First-principles data

| formula | symmetry | system | functional | effective mass of electrons [m_e] |
|---|---|---|---|---|
| orthorhombic TiSnSi2O8 | Immm, orthorhombic | with the lattice vectors of SnGeSi2O8 | mBJ | 2.40 |